Computed values

Within GGA-PBE, K₂LiAlSb₂ (P4̄m2) is found to have a density ρ of 3.30 g/cm3, an E_hull (compound itself excluded from the hull) of -37 meV atom⁻¹ and a cohesive energy per atom of 2.53 eV/atom.
RhBe₄B (R3m) was studied in GGA-PBE, where its density ρ equals 5.07 g/cm3, its E_hull (compound itself excluded from the hull) equals -38 meV atom⁻¹, its cohesive energy per atom equals 4.86 eV/atom and its DOS at EF equals 0.02 per eV per atom.
LaNi₂Sn₂ (I4/mmm) was studied in r²SCAN, where its density ρ equals 8.07 g/cm3, its E_hull (compound itself excluded from the hull) equals 41 meV atom⁻¹, its cohesive energy per atom equals 4.49 eV/atom and its DOS at EF equals 0.59 per eV per atom.
needle-like strontium hafnium selenide was studied in GGA-PBE, where its density ρ equals 6.37 g/cm3, its E_hull (compound itself excluded from the hull) equals 31 meV atom⁻¹ and its cohesive energy per atom equals 4.78 eV/atom.